Simulation summary

When Bi2 Cu1 Li1 O6 in R32, rhombohedral is calculated with WC, the energy of formation is -1.02 eV/atom.
When chalcopyrite lithium aluminum ditelluride is calculated with DFT-LDA (remark: doubtful: it includes the strain energy of another functional's geometry), the energy of formation is -0.69 eV/atom.
We ran PBE+D3 on Bi1 Sb1 Se3 in R3m, rhombohedral (remark: doubtful: it includes the strain energy of another functional's geometry) and found that its energy of formation is -0.32 eV/atom.
We ran PBE+D3(BJ) on ordered W0.5Mo0.5Te2 in Pm, monoclinic and found that its energy of formation is -0.16 eV/atom.
We ran r2SCAN meta-GGA on a sheet of Al7GaTe2Se2S4 and found that its energy of formation is -0.80 eV/atom.
We ran vdW-DF-C09 on Hf5GeN8 in R-3m (remark: doubtful: it includes the strain energy of another functional's geometry) and found that its energy of formation is -1.69 eV/atom.
When Sb4Se3Te3 in C2/m is calculated with rev-vdW-DF2, the energy of formation is -0.19 eV/atom.
When As1 Ga1 In5 P1 Sb4 in Cm, monoclinic is calculated with revPBE (remark: doubtful: it includes the strain energy of another functional's geometry), the energy of formation is -0.16 eV/atom.
We ran WC on alpha-LiGaO2 in R-3m (remark: doubtful: it includes the strain energy of another functional's geometry) and found that its energy of formation is -2.04 eV/atom.
When Be1 Hg1 Te3 Zn1 in Cm, monoclinic is calculated with LAK (remark: doubtful: it includes the strain energy of another functional's geometry), the energy of formation is -0.30 eV/atom.
We ran DFT (PBE) on CaCl2 in Fm-3m and found that its energy of formation is -2.40 eV/atom. Measurements on CaCl2 (hydrophilite, Pnnm) find a formation enthalpy of -795.8 kJ/mol (298.15 K).
When N6 Nb2 Ta1 V3 in P-6, hexagonal is calculated with PET-MAD-S 1.6 (machine-learned potential), the energy of formation is -1.23 eV/atom.
When Be2 Ca1 Ge2 in P4/nmm, tetragonal is calculated with DFT-LDA (remark: doubtful: it includes the strain energy of another functional's geometry), the energy of formation is -0.35 eV/atom.
When Al2 In1 P3 in Imm2, orthorhombic is calculated with DFT-LDA (remark: doubtful: it includes the strain energy of another functional's geometry), the energy of formation is -0.49 eV/atom.
When Ge6 Ti2 W1 in C222, orthorhombic is calculated with PET-OMAD-S (machine-learned potential), the energy of formation is -0.36 eV/atom.
When Na2CrO4 (disodium chromate) in Cmcm, orthorhombic is calculated with DFT (PBE) (remark: doubtful: it includes the strain energy of another functional's geometry), the energy of formation is -1.93 eV/atom. Experimentally, it has a formation enthalpy of -1.968 eV/atom (orthorhombic, 298 K).
When a freestanding sheet of ordered W0.5Mo0.5Se2 in C2/m, monoclinic (1L nanosheet) is calculated with MACE-MPA-0 (machine-learned potential) (remark: doubtful: it includes the strain energy of another functional's geometry), the energy of formation is -0.63 eV/atom.
When a freestanding sheet of Al1 I2 Ti5 in I4/mmm, tetragonal (1L nanosheet) is calculated with DFT-LDA (remark: doubtful: it includes the strain energy of another functional's geometry), the energy of formation is -0.49 eV/atom.
We ran WC on N2 Nb1 Ti1 in Pmm2, orthorhombic and found that its energy of formation is -1.43 eV/atom.
We ran r2SCAN meta-GGA on B3 Ga2 In1 N3 P3 in P31m, trigonal and found that its energy of formation is -0.42 eV/atom.
We ran optB88-vdW on Ge2 Pb1 Se4 Sn1 in Pm, monoclinic (remark: doubtful: it includes the strain energy of another functional's geometry) and found that its energy of formation is -0.37 eV/atom.
We ran DFT (PBE) on C2 Nb1 Ti1 in R-3m, rhombohedral (remark: doubtful: it includes the strain energy of another functional's geometry) and found that its energy of formation is -0.77 eV/atom.
When ordered CoAs0.5Sb0.5 in Cm, monoclinic is calculated with r2SCAN meta-GGA (remark: doubtful: it includes the strain energy of another functional's geometry), the energy of formation is -0.08 eV/atom.
We ran r2SCAN+D3(BJ) on a freestanding sheet of Bi1 Sb1 Se1 Te2 in R3m, rhombohedral (1L nanosheet) and found that its energy of formation is -0.21 eV/atom.